{"formula": "CdHg2SSe2", "sg": "Cmc21", "case": "(100) surface, 19.2 Å film", "xc": "HSE06", "surface energy per unit area [J/m^2]": 0.13}
{"formula": "Ni2GaSi", "sg": "P4/mmm", "case": "(110) surface, 5.9 Å film", "xc": "PBEsol", "surface energy per unit area [J/m^2]": 1.21}
{"formula": "CuAuSn", "sg": "F-43m", "case": "(110) surface, 4.3 Å film", "xc": "PBEsol", "surface energy per unit area [J/m^2]": 0.95}
{"formula": "(100) tetragonal FeCoPt2 surface", "sg": "No. 139", "case": "7.5 Å thick layer", "xc": "r²SCAN", "remark": "doubtful: it includes the strain energy of another functional's geometry", "surface energy per unit area [J/m^2]": 2.34}
{"formula": "(001) orthorhombic EuIrSn2 surface", "sg": "No. 63", "case": "15.0 Å thick layer", "xc": "r²SCAN", "surface energy per unit area [J/m^2]": 0.95}
{"formula": "(100) orthorhombic VRh2 surface", "sg": "No. 62", "case": "10.3 Å thick layer", "xc": "PET-OMat-S (machine-learned potential)", "surface energy per unit area [J/m^2]": 2.45}
{"formula": "(010) orthorhombic MgHg2S3 surface", "sg": "No. 44", "case": "6.1 Å thick layer", "xc": "PET-MAD-S 1.6 (machine-learned potential)", "surface energy per unit area [J/m^2]": 0.31}
{"formula": "(010) monoclinic MgAg5Ga6 surface", "sg": "No. 12", "case": "4.4 Å thick layer", "xc": "HSE06", "remark": "doubtful: it includes the strain energy of another functional's geometry", "surface energy per unit area [J/m^2]": 0.82}